r2SCAN meta-GGA gives ThRu₃ in P4/mbm, #127 a net magnetic moment of 0.0 μB/atom.

r2SCAN meta-GGA predicts that LiMgB₃C₃ in R3̄c, #167 has a net magnetic moment of 0.0 μB/atom.

spin-polarised G0W0 from r2SCAN (with r2SCAN+U's spin-orbit coupling added) predicts that triclinic CuWO₄ (start: r²SCAN) has a band gap by G0W0 from r2SCAN with spin-orbit coupling of 2.27 eV, a splitting of the conduction edge between the spins by G0W0 from r2SCAN with spin-orbit coupling of 0.00 eV and a margin from the conduction edge up to the lowest empty d level by G0W0 from r2SCAN with spin-orbit coupling of 0.00 eV.

r2SCAN+rVV10 predicts that Cs₂TcO₃F₃ in Cmc2₁, #36 has a net magnetic moment of 0.0 μB/atom.

r2SCAN meta-GGA gives Heusler ScPt₂Al a density of 11.98 g/cm³, an energy above competing phases of 80 meV/atom, a cohesive energy of 5.93 eV/atom and a states at Fermi level of 0.42 per eV per atom.

r2SCAN meta-GGA predicts that CoZrO₄ in P2/c, #13 has a largest atomic moment of 0.76 μB, a magnetisation of 0.00 T and a lead of parallel spins over the best other order of -9 meV per magnetic atom.

r2SCAN meta-GGA gives the (110) surface of Ca5Al6V4O24 in I4122 (remark: may be polar) a surface energy of 1.6 J/m2.

r2SCAN+DMFT at 600 K with U = 4 eV, paramagnetic gives NaWO₃ in C2/m, #12 (u: 4.0, double counting: following, kelvin: 600) a paramagnet's gap by DMFT of 0.0 eV, a mass enhancement by DMFT of 1.16, an electronic heat capacity coefficient γ by DMFT, per formula unit of 2.4 mJ/(mol K²), a paramagnet's largest lasting local moment along one axis by DMFT of 0.14 μB and a largest instantaneous local moment along one axis by DMFT of 1.56 μB.